Simulation summary

Compound	Case	Functional	Wiberg bond order between the central Ta and the leaving O	Intrinsic atomic orbital partial charge on the central tantalum atom [e]	net atomic charge of the leaving O from IAO population analysis [e]	Wiberg bond order of the Ta–F bond being formed
TS1 for Ta–O cleavage by HF in the Ta2O5 cluster model TaO(OH)2-OTaO(OH)2 in aqueous solution	no further explicit waters, etchant at 1 mol/L, a path on which the metal first binds the new group; at this point: Ta-F forms and H transfer	ωB97M-V/SMD//B3LYP-D4	0.78	1.98	-0.82	0.10